cubic Mg-Co compound MgCo [Fd-3m] | PBEsol+DMFT | largest long-lived d-shell local moment in the paramagnetic state 0.583 μB | maximum instantaneous local moment of a d shell 1.496 μB
ScIn2CrS6 [R3] | PBEsol+DMFT | largest long-lived d-shell local moment in the paramagnetic state 3.103 μB | maximum instantaneous local moment of a d shell 3.310 μB
Mn3Pd12Sb [P4/mmm], neutral Mn vacancy (site 1 of 2), 32-atom cell | PBEsol+DMFT | largest long-lived d-shell local moment in the paramagnetic state 4.153 μB | maximum instantaneous local moment of a d shell 4.225 μB
orthorhombic Fe-Al compound FeAl(010) surface [Imma], film 8.0 angstroms in thickness | PBEsol+DMFT | largest long-lived d-shell local moment in the paramagnetic state 2.025 μB | maximum instantaneous local moment of a d shell 2.424 μB
hexagonal terbium ruthenium boride (TbRu3B2) [P6/mmm], O dopant on a B site, x_O = 8.33% | PBEsol+DMFT | largest long-lived d-shell local moment in the paramagnetic state 0.135 μB | maximum instantaneous local moment of a d shell 1.526 μB
tetragonal Ru-Ni-Ga compound RuNi2Ga3 [P4/mmm] | PBEsol+DMFT | largest long-lived d-shell local moment in the paramagnetic state 0.058 μB | maximum instantaneous local moment of a d shell 1.425 μB | quasiparticle mass enhancement 1.182
tetragonal barium iron phosphide (BaFeP) [P4/nmm], (100)-oriented surface, film 5.7 angstroms in thickness | PBEsol+DMFT | largest long-lived d-shell local moment in the paramagnetic state 1.741 μB | maximum instantaneous local moment of a d shell 2.252 μB | quasiparticle mass enhancement 3.349
D019 Fe3Ge [P63/mmc] | PBEsol+DMFT | largest long-lived d-shell local moment in the paramagnetic state 1.321 μB | maximum instantaneous local moment of a d shell 2.109 μB
Co3Ni3Cu [P63/m], neutral Ni-on-Cu antisite, 28-atom cell | PBEsol+DMFT | largest long-lived d-shell local moment in the paramagnetic state 1.036 μB | maximum instantaneous local moment of a d shell 1.669 μB
titanium nitride (TiN), Ga dopant on a Ti site, 1 in every 16 substituted | PBEsol+DMFT | largest long-lived d-shell local moment in the paramagnetic state 0.103 μB | maximum instantaneous local moment of a d shell 1.435 μB
Fe4IrAl5 [P4/mmm], (110) surface, 8.2 Å film | PBEsol+DMFT | largest long-lived d-shell local moment in the paramagnetic state 1.668 μB | maximum instantaneous local moment of a d shell 2.190 μB | quasiparticle mass enhancement 2.995
monoclinic niobium vanadium sulfide (NbVS4) [C2/m] | PBEsol+DMFT | largest long-lived d-shell local moment in the paramagnetic state 0.715 μB | maximum instantaneous local moment of a d shell 1.883 μB | quasiparticle mass enhancement 1.533